First-principles data

[HSE06] Sc2Fe2CSn2 (space group C2/m), (010) surface, 6.7 Å film: calculated bandgap energy = 0.00 eV
[r²SCAN] HC2N3 (space group Cmc21), (110) surface, 11.6 Å film: calculated bandgap energy = 3.37 eV
[HSE06] monoclinic InAl2GaMg2O8 (space group Cm): calculated bandgap energy = 4.33 eV
[PBEsol] Ti5Sn, (100) film, about 8 Å thick, with Zr for the outermost Ti: calculated bandgap energy = 0.00 eV
[HSE06] (010)-oriented monoclinic MnCa5P4 surface (space group Cm), 8.1 Å thick (remark: not the ground state): calculated bandgap energy = 0.54 eV
[r²SCAN] monoclinic Rb2SbSnH (space group P2_1/m): calculated bandgap energy = 0.64 eV
[WC] tetragonal InCaAs (space group P4/nmm): calculated bandgap energy = 0.00 eV
[N12-SX] (101)-oriented tetragonal PbCaBa surface (space group P4/nmm), 8.9 Å thick (remark: doubtful: the gap is so narrow that the bands may be crossed or inverted): calculated bandgap energy = 0.11 eV